compound	symmetry	theory	result
rhombohedral Cu1 Gd1 O3	R3̄c	r2SCAN	n(O 2p) per atom summed over filled states 4.9; centre of gravity of the occupied O 2p states with respect to the top of the valence band -3.01 eV
tetragonal Ba2 O1 Sc2 Sn2	I4/mmm	r2SCAN	real part of the dielectric function at 633 nm 5.5; imaginary part of the dielectric constant at a wavelength of 633 nm 9.8
tetragonal Hf2 In1 Rh1	P4/mmm	r2SCAN	n(In 5p) per atom summed over filled states 2.4; centre of gravity of the occupied In 5p states with respect to the Fermi energy -3.04 eV
orthorhombic Cu1 Hf1 Zn1	Immm	r2SCAN	real part of the dielectric function at 633 nm -6.6; imaginary part of the dielectric constant at a wavelength of 633 nm 24
orthorhombic Co1 Ir3	Imm2	r2SCAN	absorption cross section per particle volume (C_abs/V) for a small sphere immersed in water, 400 to 700 nm 8.0 μm²/μm³; absorption cross section per particle volume (C_abs/V) for a small sphere immersed in water, 700 to 1350 nm 2.9 μm²/μm³
orthorhombic Ac1 N1 O4	Pmmn	r2SCAN	average volume of actinium atoms by Bader partitioning 21.5 Å3; average volume of nitrogen atoms by Bader partitioning 6.0 Å3; average volume of oxygen atoms by Bader partitioning 13.9 Å3
AgCmS2	P21/c	r2SCAN	m_e* (DOS) 0.59 m0; conduction-band effective DOS at 300 K 1.1e+19 cm⁻³; ΔE to next CB (same spin) 0.47 eV; hole eff. mass 1.1 m0; hole density-of-states effective mass 3.5 m0; N_V (300 K) 1.6e+20 cm⁻³
monoclinic Ag1 C4 O12 Zn3	C2	r2SCAN	n(Ag 4d) per atom summed over filled states 9.5; centre of gravity of the occupied Ag 4d states with respect to the top of the valence band -2.40 eV; n(Zn 3d) per atom summed over filled states 10; centre of gravity of the occupied Zn 3d states with respect to the top of the valence band -4.33 eV; n(C 2p) per atom summed over filled states 1.4; centre of gravity of the occupied C 2p states with respect to the top of the valence band -6.58 eV
Mg4Pt15Zn	P4/mmm	r2SCAN	n(Pt 5d) per atom summed over filled states 9.1; centre of gravity of the occupied Pt 5d states with respect to the Fermi energy -3.34 eV; n(Zn 3d) per atom summed over filled states 10; centre of gravity of the occupied Zn 3d states with respect to the Fermi energy -7.14 eV
orthorhombic Au1 Sc2 Zn3	Pmm2	r2SCAN	average volume of scandium atoms by Bader partitioning 11.6 Å3; average volume of gold atoms by Bader partitioning 25.5 Å3; average volume of zinc atoms by Bader partitioning 18.9 Å3
triclinic C₁₆H₂₆Cl₂N₂O₁₆	P1̄	r2SCAN+rVV10	C11 25.9 GPa; C12 14.3 GPa; C13 16.9 GPa; C22 53.2 GPa; C23 18.1 GPa; C33 24.1 GPa
NaLuGeO4	Pnma	r2SCAN shifted to the HSE06 gap	index of refraction for a-polarized light (589 nm) 1.77; n (E ∥ b, λ = 589 nm) 1.74; index of refraction along c at a wavelength of 589 nm 1.76
tetragonal As1 Cu1 In2 S2	I4̄m2	r2SCAN	absorption cross section per particle volume (C_abs/V) for a small sphere immersed in water, 400 to 700 nm 6.3 μm²/μm³; absorption cross section per particle volume (C_abs/V) for a small sphere immersed in water, 700 to 1350 nm 2.9 μm²/μm³
hexagonal Be3 F9 Mg1 Rb1	P6̄c2	HSE06	calculated bandgap 9.57 eV
ZrSnS3	P21/m	r2SCAN+rVV10	pressure coefficient of the band gap dE_g/dP -130 meV/GPa; calculated change in band gap per unit volumetric strain 3.83 eV; calculated derivative of the smallest direct gap with respect to ln V 2.95 eV; bulk modulus under hydrostatic loading 29.5 GPa
Ca2InGaS5	Cmc21	r2SCAN	energy above the convex hull 37 meV atom⁻¹; cohesive energy per atom 4.20 eV atom⁻¹; ρ_calc 3.63 g cm⁻³